First-principles data

Formula	Space group	System	Functional	Remark	Formation energy [eV]
MgCdSTe	I212121	neutral S vacancy, 32-atom cell, from the pure elements	MACE-MPA-0 (machine-learned potential)	-	3.01
Ta₂CuAl₅	#123	neutral Al-site vacancy (next to 8 Al and 4 Ta), 32-atom cell, from the pure elements	HSE	doubtful: it includes the strain energy of another functional's geometry	3.33
Ni₄Ag₃In₃	#164	neutral native Ni interstitial, 30-atom cell, from the pure elements	MACE-MPA-0 (machine-learned potential)	-	-0.10
YSc₂InN₄	#12	neutral N-site vacancy (next to 1 In, 4 Sc and 1 Y), 32-atom cell, from the pure elements	HSE	doubtful: it includes the strain energy of another functional's geometry	3.15